{"formula": "gaseous GaH2(NMe2)⁻", "case": "doublet, anion of: (dimethylamido)dihydridogallium", "xc": "ωB97X-D3(BJ)", "remark": "the ion is at best metastable", "zero-point vibrational energy [eV]": 2.529}
{"formula": "gaseous VI⁻", "case": "quartet, anion of: vanadium monoiodide", "xc": "ωB97X-D3(BJ)", "remark": "a ground state's spin is unsure", "zero-point vibrational energy [eV]": 0.012, "vibrational wavenumber in the harmonic approximation [cm⁻¹]": 194}